[PBE] MoNi4 (I4/m), (001) surface, 5.3 Å film: DOS near E_F (about ±0.2 eV) = 1.124 states/eV per atom
[PBEsol] IrNiGe2 (Pmn21, orthorhombic), (100) surface, 3.6 Å film: electron work function = 4.69 eV
[PBE] ordered Ga0.5Al0.5Bi (P3m1, trigonal) (remark: doubtful): DOS near E_F (about ±0.2 eV) = 0.034 states/eV per atom
[PBE0@PBE] LaYO3 (P3m1), (11-20) surface, 3.8 Å film: E_vac − E_CBM = 0.94 eV